[r²SCAN+rVV10] HBr adsorbed on bare Ru(0001), coverage 0.99 per nm², reacted: split into Br (on Ru) and H (on Ru), 1 Br-H bond opened (remark: this method missed its lab check; other products may be lower): reactive adsorption energy from the gas (negative if exothermic) = -2.94 eV
[DFT-PBEsol] P at the Σ5 (310)[001] symmetric tilt grain boundary in fcc Ir, one solute atom per 0.94 nm² (remark: the same calculation in r2SCAN missed its lab check): segregation energy from a substitutional site in bulk Ir (negative if bound) (most stable site) = -2.26 eV